r2SCAN predicts that Sr2CuNiN2 (#11) has a ρ of 4.98 g/cm^3, a formation energy ΔEcp relative to the most competing phases of 42 meV/atom and a cohesion energy of 4.18 eV atom⁻¹.

PBE gives Lu4ON3 (#221) a ρ of 11.82 g/cm^3, a formation energy ΔEcp relative to the most competing phases of 0 meV/atom, a cohesion energy of 6.51 eV atom⁻¹ and a Fermi-level density of states of 0.15 per eV per atom.